Formula, Case, Functional, Remark, "Nearest-neighbour distance d_NN of Ge (neighbour: Se), charge +4 [angstrom]", "off-center distance of the Ge dopant, charge state +4 [angstrom]", "Nearest-neighbour distance d_NN of Ge (neighbour: Pb), charge -2 [angstrom]", "off-center distance of the Ge dopant, charge state -2 [angstrom]"
rocksalt lead selenide, Ge replacing Se, HSE06, this charge state isn't settled, 2.51, 2.41, 2.88, 0.00